Crystal, Space group, Method, Largest lasting moment of a d shell in the paramagnet [μB], Largest instantaneous moment of a d shell [μB], Mass enhancement of the quasiparticles
monoclinic chromium gallium carbide, No. 12, PBEsol+DMFT, 0.529, 1.988, 1.475